DFT results

- S impurity at the Mo(110)/bcc-Ta(110) coincidence-site-lattice interface, areal solute density 1/0.63 nm⁻², commensurate 9:8 surface cells, θ = 19.5°, ε(Ta) = 1.1%, 1.1%: r2SCAN (remark: not checked against measurements; an idealized interface, with no sites tried inside the Ta; an atom of the conductor has entered the other material) E_seg,min (from a bulk Mo substitutional site, negative if bound) -2.40 eV
- Mg atom at the Σ3 twist boundary on the (110) plane of bcc Mo, area per solute atom of 0.84 nm²: r2SCAN (remark: this method missed its lab check) E_seg,min (from a bulk Mo substitutional site, negative if bound) 0.03 eV
- Sn at the coincidence interface of Mo(110) with O-terminated α-quartz SiO2(0001), substituting for Mo 0.6 Å from the interface plane, one solute atom per 1.19 nm², matched at 17:6 surface cells, rotated by 4.7°, SiO2 strained by -0.9% and -4.3%: r2SCAN (remark: not checked against measurements; an idealized interface, with no sites tried inside the SiO2; the partner has distorted) solute segregation energy, referenced to a substitutional site in bulk Mo (negative values favour segregation) -0.30 eV
- Al at the coincidence interface of Mo(110) with Ru(0001), one solute atom per 1.05 nm², matched at 15:16 surface cells, rotated by 24.7°, Ru strained by 3% and 0.9%: PBEsol (remark: not checked against measurements; an idealized interface, with no sites tried inside the Ru) E_seg,min (from a bulk Mo substitutional site, negative if bound) -0.22 eV
- W at the Mo(110)/β-Si3N4(0001) coincidence interface, most open Mo site, solute density 1/1.05 nm⁻², coincidence cell 15:2, twist 19.5°, ε(Si3N4) = 3.6%, 1.5%: r2SCAN (remark: not checked against measurements; an idealized interface, with no sites tried inside the Si3N4) solute segregation energy, referenced to a substitutional site in bulk Mo (negative values favour segregation) 0.31 eV
- magnesium at the coincidence-lattice interface of molybdenum (110) with the titanium-terminated (111) face of TiN, area per solute 0.98 nm², supercell with 14:13 surface cells, rotation angle 0.8°, in-plane strains in TiN of 0.2% and -2.7%: RPBE (remark: not checked against measurements; an idealized interface, with no sites tried inside the TiN) E_seg,min (from a bulk Mo substitutional site, negative if bound) -0.02 eV